{"formula": "monoclinic NaAgH₂F₄ (010) surface", "sg": "C2/m, No. 12", "case": "film thickness 5.3 Å", "xc": "HSEsol", "theoretical E_gap [eV]": 4.78}